DFT results

Crystal  Space group  Case  Functional  ΔEf [eV]
In4P3As  P-4m2  neutral vacancy on the P sublattice (V_P) (site 1 of 2), 32-atom host supercell, chemical potentials taken from the elemental phases  SevenNet-l3i5+D3(BJ) (machine-learned potential)  2.08